According to r2SCAN meta-GGA, cubic spinel ZnGa2O4 has a density of 6.15 g/cc, a signed distance to the hull of all other phases (positive above) of -56 meV per atom and a cohesive energy (E_coh) of 4.62 eV per atom. In experiments on it, the density is 6.08 g/cm³ (spinel, X-ray density).
At the r2SCAN meta-GGA level, ScNi3As2 (space group No. 12) shows a V/N of 13.9 A^3/atom.
According to r2SCAN meta-GGA, CuSbF6 (space group No. 225) has a magnetic moment of 0.00 Bohr magnetons per atom.
According to HSE06 hybrid DFT, CuBe2GaTe4 (space group No. 121) has a V/N of 24.9 A^3/atom.
At the r2SCAN meta-GGA level, TiTa6W5 (space group No. 10) shows a bulk modulus B0 of 231 GPa.
At the r2SCAN+D4 level, SbAsS3 (space group Pnma) shows a formation energy of -0.21 eV per atom.
At the HSE06 hybrid DFT level, Pb3TiO5 (space group No. 11) shows a calculated bandgap energy of 2.84 eV.
At the r2SCAN meta-GGA level, a neutral nitrogen monovacancy in Ti9O2N4 (space group No. 165) (N-rich) shows an E_f of 3.75 eV.